DFT results

rhombohedral Mg₃Sc₂ in R-3m was studied in r²SCAN, where its density of electronic states g(E) within roughly 0.2 eV on either side of the Fermi level equals 1.088 states/eV per atom.

Within optB88-vdW, monoclinic Ta₂VCrCo₂ in C2/m is found to have a density of electronic states g(E) within roughly 0.2 eV on either side of the Fermi level of 1.411 states/eV per atom.

Within WC, GeHf2SiSb2 in P-4m2 (on the lattice of GeNb2SiSb2) is found to have a density of electronic states g(E) within roughly 0.2 eV on either side of the Fermi level of 0.311 states/eV per atom.

orthorhombic Zr₃MoIr₂ in Cmmm was studied in mBEEF, where its density of electronic states g(E) within roughly 0.2 eV on either side of the Fermi level equals 0.415 states/eV per atom.

Within PBEsol, monoclinic LiO₈ in Cm (under 1.5 GPa pressure) is found to have a density of electronic states g(E) within roughly 0.2 eV on either side of the Fermi level of 0.274 states/eV per atom.

PtNi4Al5 in P4/mmm was studied in HSE06, where its density of electronic states g(E) within roughly 0.2 eV on either side of the Fermi level equals 0.299 states/eV per atom.

Within optPBE-vdW, tetragonal Zr₆WPt in I4/mmm (under 1.5 GPa pressure) is found to have a density of electronic states g(E) within roughly 0.2 eV on either side of the Fermi level of 1.147 states/eV per atom.

Within OFR2, monoclinic TaNb₃CN in Cm (lattice parameters set to TaMo₃CN values) is found to have a density of electronic states g(E) within roughly 0.2 eV on either side of the Fermi level of 0.634 states/eV per atom.